Simulation summary

formula; space group; case; theory; remark; energy change ΔE on forming the pair from isolated defects [eV]
AsC8Si9; Cm; dopants close together; r2SCAN meta-GGA; -; -1.290
Ge9PSi11; Cm; pair in the middle configuration; DFT (PBEsol); doubtful; 0.025
C16Hf9P2Si9; Cm; pair in the middle configuration; r2SCAN meta-GGA; doubtful; 2.369
Ge3PSi8; Cm; well-separated dopants; GFN1-xTB (tight binding); doubtful: the cells may differ in a second way, such as a distortion that only some of them made, so their differences needn't come from the stated change; 0.350
Pt4S2SbSe5; P3m1; well-separated dopants; DFT (PBE); doubtful: it includes the strain energy of another functional's geometry; -0.149
ordered GaSb0.125As0.875; P-4m2; well-separated dopants; SevenNet-l3i5 (machine-learned potential); -; 0.004
Y4Sc2In2SN7; Cm; close pair; r2SCAN+rVV10; doubtful; -0.604
Ge4Mg4N7S; P1; well-separated dopants; optB86b-vdW; doubtful: it includes the strain energy of another functional's geometry; -0.406
Al7As12Ga7Sb2; R3; well-separated dopants; LAK; doubtful: it includes the strain energy of another functional's geometry; 0.030
BC15; -; sheet, close pair; DFT (PBE); doubtful: it includes the strain energy of another functional's geometry; 0.853
Ge15P; C2/m; well-separated dopants; PET-OMat-S (machine-learned potential); -; 0.147
Cl2Se16Sn9; C2/m; dopants close together; PBE+D3(BJ); doubtful; -0.036